Computed values

| Formula | Symmetry | System | Theory | Remark | Result |
|---|---|---|---|---|---|
| Cl_O in amorphous Ga-Zn oxide (Ga:Zn = 2:1) | - | at an O site originally bonded to Ga at 1.87 Å, Ga at 1.90 Å, Ga at 1.94 Å | r2SCAN meta-GGA | a learned potential made the glass; not checked against measurements; one site in one model | reaction energy E_r for occupying the vacant O site from ½Cl₂ (charge state going from 0 to +1, electron chemical potential at the CBM, negative if downhill) -1.66 eV; reaction energy E_r for occupying the vacant O site from ½Cl₂ (charge state going from +2 to +1, electron chemical potential at the CBM, negative if downhill) -2.45 eV |
| AlHI* → AlH* + I* on Cu(111) | - | - | rev-vdW-DF2 | this method puts whole depositions too far uphill; an adsorbate has partly split | energy of reaction with all species adsorbed separately -0.03 eV |
| hydroxylated α-cristobalite SiO₂(101) (single silanols, 4.9 OH/nm²) | - | band of the O-H stretch of hydrogen-bonded OH bonded to Si (the lower in wavenumber of 2 such; one mode per cell) at the reacting site after the step O-H* + SiPh(OMe)3 → O-SiPh(OMe)2* + MeOH, 1.6 nm² cell | r²SCAN+rVV10 | not checked against measurements; the product may have lower forms | IR intensity per cell with the field normal to the surface 250 km/mol |
| wurtzite ZnO | P6₃mc | P at the Zn position, charge +3, C3v symmetry, local vibrational mode: the 2nd highest of 3 found about its light atoms, mainly a stretch of O-P | HSE06 at r²SCAN's lattice | its lab check passed, but had no case like this; further local modes may be missing | harmonic vibrational wavenumber 954 cm^-1 |
| near-interface V_O, monoclinic HfO₂(001) on amorphous SiO₂ | - | 0.5 Å into the monoclinic HfO2 from interface 2, at a site bonded to 2 Hf + 1 Si | HSE06 hybrid DFT | one site in one model; one charge is only metastable; this method missed its lab check; includes rebonding | vertical level above the valence band of monoclinic HfO₂, charge -2 to -1 4.74 eV; relaxation energy after the vertical transition from charge -2 to -1 1.00 eV; mass-weighted atomic displacement on charge capture or emission, ΔQ (-1/-2) 4.1 amu^½ Å |
| wurtzite AlN with Lu on 4.17% of the cation sites | - | stress-free, one quasi-random Al46Lu2N48 cell, lowest unconstrained path found for polarization reversal in 48 formula units | HSE06 on r²SCAN+rVV10 geometries | not checked against measurements | ferroelectric switching barrier 82.5 meV per formula unit |
| gas-phase reaction HfCl(OH)3 → Hf(OH)3 + Cl | - | - | CCSD(T)//PBE0-D3(BJ) | not checked against measurements | bond dissociation enthalpy at 298 K 512.6 kJ mol⁻¹ |
| clean (100) surface of MgO | - | C atom (bonded to 3 H and In; one of 3 alike) of intact adsorbed InMe3, coverage 0.71 per nm² | r²SCAN on r²SCAN+rVV10 geometries | - | net Bader charge of the carbon atom in the ground state -0.47 e; Bader charge of C with the core hole (hole charge included) -1.21 e; Bader electrons gained by the adsorbate upon core-hole creation (overestimates the charge transfer) 0.12; full span of initial-state C 1s XPS shifts within the set of like atoms (highest − lowest) 0.10 eV |